* CaY2Se4 [P2/m], Sb substituting for Se (4-fold site), 1 in 16: r2SCAN meta-GGA total spin magnetic moment of the cell 1 Bohr magnetons, largest atomic spin magnetic moment 0.440 Bohr magnetons
* monoclinic HfS₃ [P2₁/m, monoclinic], Bi at the S position (site 3 of 3), sublattice concentration 1/24: rVV10 (remark: doubtful: the moment doesn't fit the electron count, so bands are partly filled on this k-mesh) total spin magnetic moment of the cell 0.556 Bohr magnetons, largest atomic spin magnetic moment 0.136 Bohr magnetons